Computed values

PW6B95-D3(BJ)//ωB97X-D3(BJ) predicts that the pre-reactive complex for the protonolysis reaction ScBr3 + HCOOH → Sc(HCOO)Br2 + HBr in the gas phase (singlet state) (remark: not checked against measurements) has a 298 K enthalpy referenced to the isolated reactants of -146.4 kJ mol⁻¹. ωB97X-D3(BJ) gives gaseous ZrFCl2⁺ (singlet, cation of: dichlorofluorozirconium) a harmonic vibrational wavenumber (mode 1 of 6, in increasing order) of 97 cm⁻¹, a harmonic vibrational wavenumber (mode 2 of 6, in increasing order) of 122 cm⁻¹, a harmonic vibrational wavenumber (mode 3 of 6, in increasing order) of 156 cm⁻¹, a harmonic vibrational wavenumber (mode 4 of 6, in increasing order) of 474 cm⁻¹, a harmonic vibrational wavenumber (mode 5 of 6, in increasing order) of 499 cm⁻¹ and a harmonic vibrational wavenumber (mode 6 of 6, in increasing order) of 756 cm⁻¹. r2SCAN on r2SCAN+rVV10 geometries predicts that a C atom (in CO; bonded to O, and to Ge of the surface) of reacted Mo(CO)6 (split into C5MoO5 (on Ge) and CO (on Ge)) on bare Ge(100) slab with p(2×2) dimer buckling (coverage = 0.78/nm2) (remark: other products may be lower) has an initial-state Bader charge of C (no core hole) of 0.91 e. r2SCAN meta-GGA predicts that a Ti-for-Ga substitution in InGaZnO4 (P2/m) (+1 charge state, Ga and Zn arranged in ordered rows) has a Bader effective charge of an individual In atom at a distance of 3.6 Å from the defect center of 1.94 e and an average Bader charge of 2 O atoms 3.9 Å from the defect center of -1.30 e. r2SCAN+rVV10 predicts that a surface Ni atom (bonded to 4 Si, and to Cl of the adsorbate; 0.1 Å above the adsorbate-free surface's top heavy atom) beside reacted SiCl4 (split into Cl3Si (on Ni and Si) and Cl (on Si)) on bare Pnma-NiSi(010) (shortest cell edge along b) (coverage = 0.89/nm2) (remark: the thin slab distorts; the surface is metastable, as it has a lower form; other products may be lower) has a min. Ni-Si bond distance of 2.24 Å, a d_max(Ni–Si) of 2.38 Å and a Ni–Cl bond length to the adsorbate of 2.53 Å. rev-vdW-DF2 predicts that SiFI3 adsorbed on the Si-terminated (10-11) surface of hexagonal MoSi2 has an internal F-Si bond length of the adsorbate of 1.60 Å and a length of the longest Si-I bond within the adsorbed species of 2.46 Å. HSE06 hybrid DFT gives Cr at a substitutional site in Si (charge -1, spin 3/2, about C3v symmetry, nucleus: Si with 4 Si at 2.32 to 2.36 Å, 3.8 Å from the atom with the most spin, mean of 3 alike) (remark: the isotropic part lacks core polarization) an eigenvalue of A(²⁹Si) closest to zero of -2.38 MHz, an intermediate-magnitude principal value of the ²⁹Si hyperfine tensor of -2.94 MHz and a largest-magnitude principal component of A(²⁹Si) of -3.28 MHz. r2SCAN+rVV10//rev-vdW-DF2 gives Al/Co-terminated CoAl(110) with adsorbed CH3C(N)NCH(CH)CH2 (remark: the same calculation in rev-vdW-DF2 missed its lab check; the slab's lower magnetic state isn't used) a ΔE_form with CH4, NH3 and H2 gases as the energy reference of 5.17 eV. r2SCAN+rVV10 gives P42/nmc tetragonal HfO2, Fe on 18.8% of cation sites, compensating O vacancies on 4.69% of O sites (cell and ions relaxed to zero stress, single Hf26Fe6O61 SQS cell) (remark: not checked against measurements; the tetragonal cell is distorted, and is tetragonal only on average) a shortest lattice parameter of the pseudocubic cell of 5.023 Å, a pseudocubic lattice parameter bpc, with apc ≤ bpc ≤ cpc of 5.054 Å and a pseudocubic long-axis length of 5.112 Å. r2SCAN+rVV10 predicts that Co-doped monoclinic Hf0.5Zr0.5O2 (P21/c) with Co on 3.12% of cation sites and charge-compensating vacancies on 1.56% of O sites (cell and ions relaxed to zero stress, single Zr16Hf15CoO63 SQS cell) has an effective coordination number (ECN) of Co of 5.6, an average bond length of Co of 2.120 Å, an effective coordination number (ECN) of Hf of 6.7, an average bond length of Hf of 2.124 Å, an effective coordination number (ECN) of Zr of 6.6 and an average bond length of Zr of 2.136 Å. r2SCAN+rVV10 gives the reaction Ba* + F* + Al(CH3)3(g) → Ba(CH3)* + AlF(CH3)2(g) at a top Ba atom (originally bonded to 7 F) on BaF2(111) facet (periodic surface cell, 1.48 nm² in area) (remark: not checked against measurements) a reaction energy of the ligand's uptake of 1.01 eV. r2SCAN+rVV10 with HSE06 band edges gives a Sr-for-Mo substitution in 2H-MoS2 (P63/mmc) (remark: a further charge may be stable; a lower state may be missing) a lowest stable charge state q of -2 e. optB88-vdW//r2SCAN+rVV10 predicts that the reaction Ru(tmm)(CO)3 → Ru(tmm)(CO)2* + CO (Ru(tmm)(CO)3 = tricarbonyl(trimethylenemethane)ruthenium) at a full inhibitor layer of benzotriazole (bound by benzotriazole + OH* → C6H4N3* + H2O; 2.1 per nm²), less one molecule per cell, on amorphous SiO2 with 4.1 OH per nm² (1.45 nm² cell) (remark: not checked against measurements; one patch of a glass that a learned potential made; the reference layer relaxed to a lower form; the slab has a lower form) has a ΔE_rxn (separated reactants → adsorbed products) of 0.56 eV and a ΔE_rxn (separated reactants → separated products) of 0.93 eV. rev-vdW-DF2 predicts that the elementary step O2* → 2O* on Rh(111) in the presence of 1.3 acac* per nm² (1.57 nm² cell, acac: acetylacetonate) (remark: not checked against measurements) has a reaction energy for separately adsorbed reactants and products of -2.65 eV. rev-vdW-DF2 predicts that Al(CH3CH(CH2)CH3)2(CH3) adsorbed on Al-terminated Al3Ta(110) (remark: a bond is so stretched that an adsorbate may be little more than its pieces) has a vibrational zero-point energy change accompanying adsorption of 0.01 eV, a net adsorbate charge (Bader partitioning of the electron density) of -1.04 e, a work function change upon adsorption at one adsorbate per 1.86 nm² of -0.24 eV and a highest harmonic wavenumber of the adsorbate of 3000 cm⁻¹. HSE06 hybrid DFT predicts that a Ni-for-Hf substitution in monoclinic HfO2 (P21/c) (charge -1, spin 1/2, about C1 symmetry, nucleus: O with 2 Hf at 2.01 to 2.08 Å and 1 Ni at 2.14 Å, 2.14 Å from the atom with the most spin) (remark: the ground state is unsure) has a l = 1 component of the spin population in the atom's PAW sphere of 0.057 electrons. BEEF-vdW on rescaled rev-vdW-DF2 geometries gives As-doped Mo(111) (one substitutional As in the topmost layer) (remark: the same calculation in rev-vdW-DF2 missed its lab check on pure metals) a ΔE for host + AsH3(g) → host with As in place of one Mo + 3/2 H2(g) + Mo(s) of -2.86 eV and an E_seg (vs. equivalent site 5.2 Å deep, negative when this site is preferred) of -2.87 eV. r2SCAN with HSE06 band edges gives interstitial As in rutile TiO2 (P42/mnm) (remark: a lower state may be missing; a further charge may be stable) a lowest stable charge state q of 0.00 e. transition-state theory on optB88-vdW//r2SCAN+rVV10 predicts that the reaction NH2* + nPrCOOH → C4H7O2* + NH3 (nPrCOOH = butanoic acid) on amorphous Si3N4 with 4.3 NH2 and 4.3 NH per nm² (1.16 nm² cell, gas at 10 Pa) (remark: r2SCAN+rVV10 missed its lab check on sticking probabilities; its edge-sharing tetrahedra may be unusually reactive; one patch of a glass that a learned potential made; the slab has a lower form) has a common logarithm of the net per-site reaction rate in s⁻¹ at 150 °C, competition from other reactions ignored of 1.4, a common logarithm of the net per-site reaction rate in s⁻¹ at 250 °C, competition from other reactions ignored of 1.1, a common logarithm of the net per-site reaction rate in s⁻¹ at 350 °C, competition from other reactions ignored of 0.8 and a common logarithm of the net per-site reaction rate in s⁻¹ at 450 °C, competition from other reactions ignored of 0.6. PBEsol ΔSCF on r2SCAN geometries predicts that an O atom (bonded to 2 Si at 1.60 to 1.61 Å with an angle of 146°; 5.0 Å into the amorphous SiO2 from the electrode's outer plane) in a stack of amorphous SiO2 between W(110) electrodes with 1.8 more O per nm² (remark: atoms' shifts narrowly missed their lab check; one small model of the interface; the stack has a lower, rebuilt form; the shift's zero is unsure by a few tenths of an eV) has a ΔBE(O 1s) vs. the mean in amorphous SiO2 at 3–5.5 Å from the metal of 0.27 eV, an initial-state O 1s CLS relative to the average line 3 to 5.5 Å into the amorphous SiO2 from the metal of 0.01 eV and a final-state term of ΔEB(O 1s) relative to the mean line 3–5.5 Å from the metal in a-SiO2 of 0.26 eV. HSE06 hybrid DFT gives nitrogen substituting for oxygen in amorphous In2O3 (O site, first coordination shell in the undefected structure: 3 In at 2.09, 2.14, 2.17 Å) (remark: a learned potential made the glass; not checked against measurements, and a related check on crystals missed; a single hole may be bound too weakly; one site in one model) a charge-state transition level (+1/0) under the CBM of -0.25 eV, a charge-state transition level (0/-1) under the CBM of -0.04 eV, a charge-state transition level (+1/0) referenced to the VBM of 2.24 eV and a charge-state transition level (0/-1) referenced to the VBM of 2.03 eV. RPBE//r2SCAN+rVV10 predicts that the etch reaction YF3(s) + H(Me2amd)(g) → YF2(Me2amd)(g) + HF(g) (Me2amd = N,N'-dimethylacetamidinate) of YF3 bulk (Pnma) (remark: only r2SCAN+rVV10 has a lab check's verdict) has an overall ΔE per removed atom of 2.78 eV. rev-vdW-DF2 on r2SCAN+rVV10 geometries gives one HF molecule in hydrogenated a-C containing 36 atom % H (C96H54 supercell) (at the bottleneck of one cell, 17-membered C ring, centered 1.6 Å from the nearest atom of the unperturbed glass, shortest contact F–H 1.91 Å) (remark: not checked against measurements; the glass is a bond-switching model) an Ea for permeation (highest transition state on the easiest route through the glass vs. the free gas) of 0.75 eV and a diffusion barrier (highest point on the lowest-barrier path through the glass, relative to the lowest-energy site) of 1.25 eV. RPBE//rev-vdW-DF2 predicts that the reaction CoH(PF3)2* → CoH(PF3)* + PF3* on Co(0001) (remark: this method puts whole depositions too far uphill; a ligand is bound by another atom than usual) has a reaction energy for separately adsorbed reactants and products of -0.10 eV. r2SCAN meta-GGA predicts that the antiphase boundary on (0 0 1) with displacement vector 1/2[1 0 0] in fluorite PtAl2 (remark: not checked against measurements) has an excess energy per unit area of the APB of 0.486 J/m². PBEsol on HSE06 geometries gives the vacancy-C pair (V_{Si}–C_{Si}) in zincblende SiGe (F-43m) (spin-1/2 center in the ordered alloy, -1 charge state, symmetry close to Cs) (remark: the ground state is unsure; may be spin-contaminated) an integrated spin density summed over all C sites of 0.00 electrons, an integrated spin density summed over all Ge sites of 0.60 electrons and an integrated spin density summed over all Si sites of 0.40 electrons. r2SCAN+rVV10 predicts that a surface Si atom (bonded to 3 Co and 3 Si, and to N of the adsorbate; level with the adsorbate-free surface's top heavy atom) beside intact adsorbed tBuNH2 on bare CoSi2(111), ending in a Si-Co-Si trilayer (coverage 0.91 per nm²) has a min. Si-Co bond distance of 2.26 Å, a d_max(Si–Co) of 2.32 Å, a smallest bonded Si–Si distance of 2.58 Å, a max. Si-Si bond distance of 2.60 Å and a Si–N bond length to the adsorbate of 1.97 Å. RPBE ΔSCF on r2SCAN+rVV10 geometries predicts that a C atom (bonded to H, 2 C and Pt; C-C 1.41 to 1.43 Å, C-Pt 2.33 Å; one of 2 alike) of gaseous trimethyl(methylcyclopentadienyl)platinum (Pt(MeCp)Me3) (isolated molecule) (remark: its lab check passed, but lacked some of these elements) has a C 1s binding energy (referenced to the vacuum level, calibrated to one measured line) of 290.13 eV and a XPS chemical shift of C 1s vs. C bonded to 4 H in CH4(g) of -0.71 eV. DFT (PBEsol) predicts that GaN in the zinc blende structure with zinc occupying 2.08% of the cation sites and oxygen 2.08% of the anion sites (cell and ions relaxed to zero stress, single Ga47ZnN47O SQS cell) (remark: not checked against measurements) has an a-axis lattice parameter of 4.500 Å. r2SCAN+rVV10 gives the reaction Zr(py)* + pyridine(g) → Zr(py)2* (py = pyridine) at the added Zr atom (originally bonded to 6 F) on β-ZrF4(100) bearing one additional ZrF4 unit (periodic surface cell, 1.54 nm² in area) (remark: not checked against measurements; a state may be metastable; crowded by its periodic images) a reaction energy of the ligand's uptake of -1.42 eV. r2SCAN+rVV10 gives the reaction Ru(EtCp)2 → C14H17Ru* + H* (by C-H scission; Ru(EtCp)2 = bis(ethylcyclopentadienyl)ruthenium) at a full inhibitor layer of (dimethylamino)trimethylsilane (bound by SiMe3(NMe2) → SiC5H14N* + ½ H2; 1.9 per nm²), less one molecule per cell, on clean Ru(0001) (1.57 nm² of surface per supercell) (remark: not checked against measurements; an unconfirmed saddle) a saddle-point energy relative to the isolated reactants of -1.06 eV and a shift of the transition-state energy by the inhibitor, inhibited less uninhibited surface, each at its best site of 1.23 eV. ωB97M-V/C-PCM//B3LYP-D4 with no outer waters and a literature proton hydration energy gives the aqueous half-reaction [CeO(H2O)6]²⁺ + e⁻ ⇌ [Ce(OH)2(H2O)5]⁺ (remark: the same calculation in ωB97M-V/SMD missed its lab check) a standard-state reduction potential referenced to SHE of 1.09 V.